First-principles data

Task: estimate the DFT-r2SCAN result for an O atom (bonded to 2 In, 1 Ga and 1 Zn at 1.88 to 2.37 Å) in In-Ga-Zn oxide (amorphous, 2:1:3 metal atomic ratio) (sample 3, generated by quenching, no defect introduced) (remark: such values missed their lab check; a learned potential made the glass).
Answer: quadrupole coupling C_Q of ¹⁷O 1.39 MHz and field-gradient asymmetry η 0.05

Q: What does DFT-r2SCAN give for an O atom (bonded to 2 Ga; 2.62 Å from the defect) at an O vacancy holding two H (charge 0; as two H on metals; the missing O was bonded to 3 Ga; nearest metals Ga at 1.9 Å, Ga at 2.3 Å, Ga at 2.4 Å, Ga at 2.9 Å and Ga at 3.0 Å) in amorphous oxide of In and Ga in the atomic ratio 1:2 (remark: such values missed their lab check; a learned potential made the glass)?
A: The quadrupole coupling C_Q of ¹⁷O is -7.43 MHz and the field-gradient asymmetry η is 0.08.

Task: estimate the HSE06 on r2SCAN geometries result for an O atom (neighbours Ga at 1.89 Å (which has 4 O), Ga at 1.95 Å (5 O), Ga at 2.13 Å (5 O), In at 2.64 Å (6 O); 1.8 Å from the defect) at an O vacancy (charge +2; the missing O was bonded to 3 Ga; nearest metals Ga at 1.9 Å, Ga at 1.9 Å, Ga at 2.0 Å, Ga at 3.5 Å and Ga at 3.6 Å) in amorphous oxide of In and Ga in the atomic ratio 1:5 (remark: such values missed their lab check; a learned potential made the glass; the sign means little, as η is near 1).
Answer: quadrupole coupling C_Q of ¹⁷O 4.16 MHz and field-gradient asymmetry η 0.94

Q: What does LAK on r2SCAN geometries give for an O atom (bonded to 3 In and 1 Zn; 3.76 Å from the defect) at interstitial H (charge -1; as H on metal; nearest metals In at 1.8 Å, In at 3.1 Å, In at 3.4 Å, In at 3.5 Å and In at 3.5 Å) in In-Ga-Zn oxide (amorphous, 4:1:1 metal atomic ratio) (remark: such values missed their lab check; a learned potential made the glass; usually not the lowest form at this charge)?
A: The quadrupole coupling C_Q of ¹⁷O is -2.85 MHz.

Q: What does HSE06 on r2SCAN geometries give for an O atom (bonded to 4 Zn; 3.28 Å from the defect) at an O vacancy holding one H (charge +1; as H on metal; the missing O was bonded to 1 Ga and 3 Zn; nearest metals Ga at 1.9 Å, Zn at 2.1 Å, Zn at 2.7 Å, Ga at 2.8 Å and Zn at 3.1 Å) in amorphous Ga-Zn oxide (Ga:Zn = 1:1) (remark: such values missed their lab check; a learned potential made the glass)?
A: The quadrupole coupling C_Q of ¹⁷O is -2.28 MHz.

Q: What does HSE06 on r2SCAN geometries give for an O atom (bonded to 4 In; 2.58 Å from the defect) at an O vacancy holding one H (charge +1; as H on metal; the missing O was bonded to 4 In; nearest metals In at 2.0 Å, In at 2.4 Å, In at 2.4 Å, In at 2.9 Å and In at 3.4 Å) in amorphous oxide of In and Zn in the atomic ratio 5:1 (remark: such values missed their lab check; a learned potential made the glass)?
A: The quadrupole coupling C_Q of ¹⁷O is 0.84 MHz.

Q: What does DFT-r2SCAN give for an O atom (bonded to 2 In, 1 Ga and 1 Zn; 3.13 Å from the defect) at an O vacancy with one H 2.2 Å away (charge -1; as H on metal; the missing O was bonded to 1 In and 3 Zn; the metals nearest to the vacant site are Zn at 1.5 Å, In at 1.9 Å, Zn at 2.4 Å, Zn at 2.5 Å and Zn at 3.7 Å) in amorphous In-Ga-Zn oxide (In:Ga:Zn = 2:1:2) (remark: such values missed their lab check; a learned potential made the glass; metals trap two of the electrons, and in HSE06 such forms are almost never as stable as charge +1)?
A: The quadrupole coupling C_Q of ¹⁷O is 1.68 MHz and the field-gradient asymmetry η is 0.59.

Task: estimate the HSE06 on r2SCAN geometries result for an O atom (neighbours Ga at 1.87 Å (which has 4 O), Zn at 1.91 Å (3 O), In at 2.18 Å (5 O), In at 2.48 Å (6 O); 2.47 Å from the defect) at an O vacancy (charge +2; the missing O was bonded to 2 In, 1 Ga and 1 Zn; nearest metals In at 2.3 Å, In at 2.3 Å, Ga at 2.3 Å, Zn at 2.4 Å and Ga at 3.6 Å) in In-Ga-Zn oxide (amorphous, 3:2:1 metal atomic ratio) (remark: such values missed their lab check; a learned potential made the glass; includes a lasting rearrangement of the glass).
Answer: quadrupole coupling C_Q of ¹⁷O -2.01 MHz and field-gradient asymmetry η 0.29

Q: What does LAK on r2SCAN geometries give for an O atom (bonded to 4 In; 2.95 Å from the defect) at an O vacancy (charge 0; the missing O was bonded to 3 In and 1 Zn; nearest metals In at 1.2 Å, In at 2.2 Å, In at 2.4 Å, Zn at 2.6 Å and In at 3.6 Å) in amorphous oxide of In and Zn in the atomic ratio 2:1 (remark: such values missed their lab check; a learned potential made the glass; it may ionize in a larger cell)?
A: The quadrupole coupling C_Q of ¹⁷O is 1.23 MHz.

Task: estimate the DFT-r2SCAN result for an O atom (bonded to 1 In and 2 Ga; 3.18 Å from the defect) at an O vacancy (charge +2; the missing O was bonded to 1 In, 1 Ga and 1 Zn; nearest metals Zn at 2.2 Å, In at 2.4 Å, Ga at 2.7 Å, Ga at 3.2 Å and Ga at 3.8 Å) in In-Ga-Zn oxide (amorphous, 1:4:1 metal atomic ratio) (remark: such values missed their lab check; a learned potential made the glass).
Answer: quadrupole coupling C_Q of ¹⁷O 4.54 MHz and field-gradient asymmetry η 0.83

Q: What does DFT-r2SCAN give for an O atom (bonded to 3 Ga; 2.18 Å from the defect) at interstitial H (charge -1; as a hydroxyl; nearest metals Ga at 2.4 Å, Zn at 2.4 Å, In at 2.7 Å, Ga at 3.0 Å and Ga at 3.0 Å) in In-Ga-Zn oxide (amorphous, 1:3:2 metal atomic ratio) (remark: such values missed their lab check; a learned potential made the glass; metals trap two of the electrons, and in HSE06 such forms are almost never as stable as charge +1)?
A: The quadrupole coupling C_Q of ¹⁷O is 5.00 MHz and the field-gradient asymmetry η is 0.45.

Task: estimate the LAK on r2SCAN geometries result for an O atom (bonded to 3 Ga; 3.18 Å from the defect) at interstitial H (charge +1; as a hydroxyl; nearest metals Ga at 2.4 Å, Zn at 2.5 Å, Ga at 3.0 Å, Ga at 3.1 Å and Ga at 3.2 Å) in amorphous oxide of Ga and Zn in the atomic ratio 5:1 (remark: such values missed their lab check; a learned potential made the glass).
Answer: quadrupole coupling C_Q of ¹⁷O 5.22 MHz

Task: estimate the HSE06 on r2SCAN geometries result for an O atom (bonded to 3 Ga at 1.83 to 2.04 Å) in amorphous Ga2O3 (a-Ga2O3) (sample 8, generated by quenching, no defect introduced) (remark: such values missed their lab check; a learned potential made the glass).
Answer: quadrupole coupling C_Q of ¹⁷O 5.45 MHz

Task: estimate the LAK on r2SCAN geometries result for an O atom (bonded to 2 In and 2 Zn; 2.69 Å from the defect) at an O vacancy (charge 0; the missing O was bonded to 2 In and 2 Zn; nearest metals In at 1.4 Å, Zn at 1.7 Å, In at 2.6 Å, Zn at 2.7 Å and Zn at 3.0 Å) in amorphous oxide of In and Zn in the atomic ratio 1:1 (remark: such values missed their lab check; a learned potential made the glass; it may ionize in a larger cell; the sign means little, as η is near 1).
Answer: quadrupole coupling C_Q of ¹⁷O 2.77 MHz

Task: estimate the LAK on r2SCAN geometries result for an O atom (bonded to 1 In and 3 Zn; 3.39 Å from the defect) at interstitial H (charge +1; as a hydroxyl; nearest metals Zn at 2.2 Å, Zn at 2.5 Å, In at 2.6 Å, In at 2.6 Å and In at 2.8 Å) in amorphous In-Zn oxide (In:Zn = 1:2) (remark: such values missed their lab check; a learned potential made the glass).
Answer: quadrupole coupling C_Q of ¹⁷O 1.71 MHz

Task: estimate the DFT-r2SCAN result for an O atom (bonded to 2 In and 2 Zn at 1.92 to 2.31 Å) in In-Ga-Zn oxide (amorphous, 5:1:6 metal atomic ratio) (sample 7, generated by quenching, no defect introduced) (remark: such values missed their lab check; a learned potential made the glass).
Answer: quadrupole coupling C_Q of ¹⁷O 2.70 MHz and field-gradient asymmetry η 0.30

Q: What does LAK on r2SCAN geometries give for an O atom (bonded to 2 Ga and 1 Zn; 2.65 Å from the defect) at an O vacancy (charge +2; the missing O was bonded to 1 In and 2 Ga; nearest metals Ga at 1.9 Å, In at 2.0 Å, Ga at 2.2 Å, In at 2.9 Å and Ga at 3.6 Å) in In-Ga-Zn oxide (amorphous, 2:3:1 metal atomic ratio) (remark: such values missed their lab check; a learned potential made the glass; includes a lasting rearrangement of the glass)?
A: The quadrupole coupling C_Q of ¹⁷O is 5.41 MHz.

Task: estimate the HSE06 on r2SCAN geometries result for an O atom (bonded to 2 In and 1 Zn; 3.50 Å from the defect) at an O vacancy with one H 2.2 Å away (charge -1; as H on metal; the missing O was bonded to 2 In and 1 Zn; the metals nearest to the vacant site are In at 1.6 Å, Zn at 1.7 Å, In at 2.4 Å, Ga at 3.3 Å and In at 3.5 Å) in amorphous In-Ga-Zn oxide (In:Ga:Zn = 3:1:1) (remark: such values missed their lab check; a learned potential made the glass; it may ionize in a larger cell; metals trap two of the electrons, and in HSE06 such forms are almost never as stable as charge +1).
Answer: quadrupole coupling C_Q of ¹⁷O 5.00 MHz

Task: estimate the LAK on r2SCAN geometries result for an O atom (bonded to 1 In, 1 Ga and 2 Zn; 2.47 Å from the defect) at an O vacancy holding one H (charge -1; as H on metal; the missing O was bonded to 1 Ga and 3 Zn; nearest metals Zn at 1.6 Å, Zn at 1.8 Å, Ga at 1.9 Å, Zn at 2.0 Å and In at 3.4 Å) in amorphous InGaZnO4 (a-InGaZnO4) (remark: such values missed their lab check; a learned potential made the glass; metals trap two of the electrons, and in HSE06 such forms are almost never as stable as charge +1).
Answer: quadrupole coupling C_Q of ¹⁷O -2.19 MHz

Task: estimate the HSE06 on r2SCAN geometries result for an O atom (bonded to 4 In at 2.07 to 2.60 Å) in amorphous In2O3 (a-In2O3) (sample 5, generated by quenching, no defect introduced) (remark: such values missed their lab check; a learned potential made the glass).
Answer: quadrupole coupling C_Q of ¹⁷O -2.42 MHz

Q: What does DFT-r2SCAN give for an O atom (bonded to 2 Ga and 1 Zn; 2.92 Å from the defect) at an O vacancy holding one H (charge +1; as H on metal; the missing O was bonded to 3 Ga; nearest metals Ga at 1.6 Å, Ga at 2.2 Å, Ga at 2.7 Å, Zn at 3.2 Å and Ga at 3.5 Å) in amorphous oxide of Ga and Zn in the atomic ratio 2:1 (remark: such values missed their lab check; a learned potential made the glass)?
A: The quadrupole coupling C_Q of ¹⁷O is 4.96 MHz and the field-gradient asymmetry η is 0.74.

Q: What does LAK on r2SCAN geometries give for an O atom (bonded to 3 In; to 4 In without the defect; 3.14 Å from the defect) at an O vacancy (charge 0; the missing O was bonded to 2 In and 1 Ga; nearest metals In at 1.7 Å, In at 1.9 Å, Ga at 2.0 Å, In at 3.6 Å and In at 3.8 Å) in amorphous oxide of In and Ga in the atomic ratio 2:1 (remark: such values missed their lab check; a learned potential made the glass)?
A: The quadrupole coupling C_Q of ¹⁷O is -1.57 MHz.

Task: estimate the HSE06 on r2SCAN geometries result for an O atom (bonded to 4 In; 3.03 Å from the defect) at an O vacancy with one H 2.7 Å away (charge -1; as H on metal; the missing O was bonded to 3 In; the metals nearest to the vacant site are Ga at 1.6 Å, In at 2.1 Å, In at 2.1 Å, In at 2.2 Å and In at 3.9 Å) in In-Ga-Zn oxide (amorphous, 10:1:1 metal atomic ratio) (remark: such values missed their lab check; a learned potential made the glass; it may ionize in a larger cell; metals trap two of the electrons, and in HSE06 such forms are almost never as stable as charge +1).
Answer: quadrupole coupling C_Q of ¹⁷O 2.90 MHz

Task: estimate the DFT-r2SCAN result for an O atom (bonded to 4 Zn; 3.55 Å from the defect) at interstitial H (charge +1; as a hydroxyl; nearest metals Zn at 2.5 Å, Ga at 2.5 Å, Zn at 2.5 Å, Zn at 2.6 Å and Zn at 2.7 Å) in amorphous oxide of Ga and Zn in the atomic ratio 1:5 (remark: such values missed their lab check; a learned potential made the glass).
Answer: quadrupole coupling C_Q of ¹⁷O -2.03 MHz and field-gradient asymmetry η 0.62

Q: What does DFT-r2SCAN give for an O atom (bonded to 3 In at 2.00 to 2.22 Å) in amorphous In-Ga oxide (In:Ga = 3:1) (defect-free, quenched sample 5) (remark: such values missed their lab check; a learned potential made the glass)?
A: The quadrupole coupling C_Q of ¹⁷O is 5.03 MHz and the field-gradient asymmetry η is 0.38.

Task: estimate the HSE06 on r2SCAN geometries result for an O atom (bonded to 2 In and 2 Zn at 1.97 to 2.23 Å) in In-Ga-Zn oxide (amorphous, 5:1:3 metal atomic ratio) (sample 6, generated by quenching, no defect introduced) (remark: such values missed their lab check; a learned potential made the glass; the sign means little, as η is near 1).
Answer: quadrupole coupling C_Q of ¹⁷O 2.03 MHz

Task: estimate the DFT-r2SCAN result for an O atom (bonded to 2 In and 1 Zn at 1.98 to 2.10 Å) in In-Ga-Zn oxide (amorphous, 1:2:1 metal atomic ratio) (sample 5, generated by quenching, no defect introduced) (remark: such values missed their lab check; a learned potential made the glass).
Answer: quadrupole coupling C_Q of ¹⁷O 5.66 MHz and field-gradient asymmetry η 0.58

Task: estimate the LAK on r2SCAN geometries result for an O atom (bonded to 3 Ga; 2.47 Å from the defect) at an O vacancy with one H 3.8 Å away (charge -1; as H on metal; the missing O was bonded to 2 Ga and 1 Zn; the metals nearest to the vacant site are Zn at 1.7 Å, Ga at 1.8 Å, Zn at 2.1 Å, Zn at 2.4 Å and Zn at 2.8 Å) in amorphous oxide of Ga and Zn in the atomic ratio 1:2 (remark: such values missed their lab check; a learned potential made the glass; metals trap two of the electrons, and in HSE06 such forms are almost never as stable as charge +1).
Answer: quadrupole coupling C_Q of ¹⁷O 5.88 MHz